Simulation summary

Formula	System	Functional	Remark	Isotropic HFCC for lanthanum-139 [MHz]	b(¹³⁹La) (A∥ = a_iso + 2b) [MHz]
A-type La2O3	substitutional N on the O site complexed with a La-site vacancy, charge -3, spin 1/2, on the O site with 6 La at a mean 2.73 Å, about C1 symmetry, nucleus: La with 6 O at 2.37 to 2.78 Å and 1 N at 2.42 Å, 2.42 Å from the atom with the most spin	r²SCAN on HSE06 geometries	the isotropic part lacks core polarization	296	67.8